With a mean-field microkinetic model on optB88-vdW//rev-vdW-DF2 (worse than guessing on published processes), we obtain for the thermal ALD cycle RuOF4 / purge / HCOOH / purge for Ru on Ru(0001) (doses: 10 Pa for 2 s then 100 Pa for 10 s, with 5 s purges) (remark: this model missed its lab check; no growth of Ru; that may be false, as this functional puts deposition too far uphill; a gap in growth may be false, as a full layer can jam in the model) a net Ru growth per cycle (300 °C) of 0.039 atoms/nm².